Calculated properties

crystal & space group & method & result & experiment \\
\hline
Sc3Zr3PdTe2 & P-62m & DFT-r2SCAN & ⟨q_Bader⟩(Sc) 1.36 e; ⟨q_Bader⟩(Zr) 0.66 e; ⟨q_Bader⟩(Pd) -2.39 e; ⟨q_Bader⟩(Te) -1.85 e & - \\
In2Ni7Ca3 & R-3m, No. 166 & DFT-r2SCAN & average volume per atom 16.3 Å³ per atom & - \\
TlNa2K3Cl6 & C2/m, No. 12 & r2SCAN+rVV10 shifted to the HSE06 gap & static refractive index n(0) 1.67; ε_inf 2.79; n at 589 nm 1.70; Δn (long-wavelength limit) 0.013; birefringence at 589 nm 0.013; Abbe number 33 & - \\
Li4O3H3Br & P21/m, No. 11 & DFT-r2SCAN & shear modulus μ 10.6 GPa; Young's modulus E 27.4 GPa; ν 0.30; density 2.00 g/cm^3; bulk modulus of elasticity 21.2 GPa; elastic anisotropy (universal index) 0.75 & Li4O3H3Br (phase not stated): density = 1.85 g/cm³ (solid close to peritectic temperature (289 C)) \\
TiAgZn6 & P4/mmm & DFT-r2SCAN & magnetic moment per atom 0.03 μ_B/atom & - \\
Bi2Ba4S & C2/m, No. 12 & r2SCAN shifted to the HSE06 gap + spin-orbit coupling & refractive index (589 nm, 44° from c) 3.16; RI at 589 nm (along b) 3.28; n (λ = 589 nm, E at 19° to a) 3.50 & - \\
Al9Ga2Zr4Si & Pmmm, No. 47 & DFT-r2SCAN & real part of the relative permittivity at 633 nm 8.0; ε″(633 nm) 32 & - \\
Sn2PdMg & Cmcm, No. 63 & DFT-r2SCAN & DOS(E_F) 0.33 per eV per atom & - \\
InIrZrMg & F-43m, No. 216 & DFT-r2SCAN & elastic constant C11 171 GPa; elastic constant C12 125 GPa; elastic constant C44 96.2 GPa & - \\
ZnCuF4 & C2/c, No. 15 & r2SCAN shifted to the HSE06 gap & static refractive index n(0) 1.53; ε_inf 2.33; n at 589 nm 1.54; Δn (long-wavelength limit) 0.057; birefringence at 589 nm 0.062; Abbe number 69 & - \\
BiAg2YS4 & P2/m, No. 10 & DFT-HSE06 & calculated VBM–CBM gap 1.34 eV & - \\
C12H24Br2N6S3Zn & R3, No. 146 & r2SCAN+rVV10 & electron density-of-states effective mass 6.0 m0; conduction band effective density of states N_c at 300 K 3.7e+20 cm⁻³; energy difference between the first and second conduction bands 0.01 eV; m_h* 23 m0; hole DOS effective mass 16 m0; hole effective density of states (Nv) at 300 K 1.6e+21 cm⁻³ & - \\
SnMgCu2Te4 & I-4, No. 82 & r2SCAN+rVV10 & shear modulus μ 19.8 GPa; Young's modulus E 52.4 GPa; ν 0.32; density 5.50 g/cm^3; bulk modulus of elasticity 49.8 GPa; elastic anisotropy (universal index) 0.82 & - \\
ordered Cd0.5Zn0.5Te & Cm, No. 8 & r2SCAN+rVV10 shifted to the HSE06 gap & RI at 589 nm (along b) 3.06; refractive index at 589 nm normal to the bc plane 3.06; index of refraction for c-polarized light (589 nm) 3.09 & - \\
C3H8INO2 & P21/c, No. 14 & r2SCAN+rVV10 & average Bader volume of C 7.5 Å3; average Bader volume of H 4.8 Å3; average Bader volume of O 17.2 Å3; average Bader volume of N 12.7 Å3; average Bader volume of I 56.2 Å3 & - \\
FeLa2N3 & Immm, No. 71 & DFT-r2SCAN & electron density-of-states effective mass 1.5 m0; conduction band effective density of states N_c at 300 K 4.4e+19 cm⁻³; E(next same-spin CB) − E(lowest CB) 0.18 eV; m_h* 1.4 m0; hole DOS effective mass 3.4 m0; hole effective density of states (Nv) at 300 K 1.6e+20 cm⁻³ & - \\
NpCdPb2O6 & P21/c, No. 14 & DFT-HSE06 & calculated direct band gap 3.38 eV & - \\
Al2FeNb6 & P-62m, No. 189 & DFT-r2SCAN & colour parameter L* 80; redness (a*) 0.00; CIELAB yellow-blue coordinate b* 1; C* 1 & - \\
CdNi4Th & F-43m, No. 216 & DFT-r2SCAN & per-atom electron population of the occupied Th(6d) states 3.5; occupied Th 6d band center relative to the Fermi level -3.05 eV; per-atom electron population of the occupied Th(5f) states 0.7; occupied Th 5f band center relative to the Fermi level -1.79 eV; per-atom electron population of the occupied Ni(3d) states 8.9; occupied Ni 3d band center relative to the Fermi level -1.79 eV & - \\
RhNb8Ta2 & C2/m, No. 12 & DFT-r2SCAN & bare Drude plasma energy 5.04 eV; lowest unscreened intraband plasma energy over electric-field directions 4.75 eV; lowest-energy plasmon 13.48 eV; −ε_1/ε_2 at 633 nm 0.47; percentage of solar radiation absorbed by an opaque slab 30 %; visible light transmittance of a 10 nm film 19 % & - \\
HgAg5SbO6 & P-31c, No. 163 & DFT-r2SCAN & average volume per atom 14.5 Å³ per atom & - \\
In3Ag5 & C2/c, No. 15 & DFT-r2SCAN & Ag 4d partial density of states at the Fermi level per eV per Ag atom 0.049; In 5s partial density of states at the Fermi level per eV per In atom 0.11; In 5p partial density of states at the Fermi level per eV per In atom 0.42 & - \\
MoWBiNaO8 & I-4, No. 82 & DFT-r2SCAN & electron density-of-states effective mass 5.4 m0; conduction band effective density of states N_c at 300 K 3.2e+20 cm⁻³; energy difference between the first and second conduction bands 0.89 eV; m_h* 1.6 m0; hole DOS effective mass 3.6 m0; hole effective density of states (Nv) at 300 K 1.7e+20 cm⁻³ & - \\
PbAg2Cs3Cl9 & P-3m1, No. 164 & r2SCAN+rVV10 & Ag 4d partial density of states at the Fermi level per eV per Ag atom 0.75; Pb 6s partial density of states at the Fermi level per eV per Pb atom 0.20; Pb 6p partial density of states at the Fermi level per eV per Pb atom 0.069; Cl 3p partial density of states at the Fermi level per eV per Cl atom 0.29 & - \\
Pt4Y2La & Immm, No. 71 & DFT-r2SCAN & incompressibility 114 GPa & - \\
YTa6Sn6 & P6/mmm & DFT-r2SCAN & ⟨q_Bader⟩(Y) 1.61 e; ⟨q_Bader⟩(Ta) 0.41 e; ⟨q_Bader⟩(Sn) -0.68 e & - \\
C8H8Cl2O6 & P21/c, No. 14 & r2SCAN+rVV10 & elastic constant C46 -1.4 GPa & - \\
LaYPd6 & P4/mmm & DFT-r2SCAN & product of resistivity and electron mean free path along the least favourable axis 20.4 ×10⁻¹⁶ Ω m² & - \\
AgNi2VS4 & P-42m & DFT-r2SCAN & d ln μ/d ln V of the magnetic moment μ 1.14; bulk modulus of elasticity 40.2 GPa & - \\
Mn3Se2S2 & P-1 & DFT-r2SCAN & magnetic moment per atom 0.00 μ_B/atom & - \\
Y4PdAg & F-43m & DFT-r2SCAN & enthalpy of formation -0.43 eV atom⁻¹ & - \\
Pd3Rh & Pm-3m, No. 221 & DFT-r2SCAN & per-atom electron population of the occupied Rh(4d) states 8.2; occupied Rh 4d band center relative to the Fermi level -2.31 eV; per-atom electron population of the occupied Pd(4d) states 9.2; occupied Pd 4d band center relative to the Fermi level -2.87 eV & - \\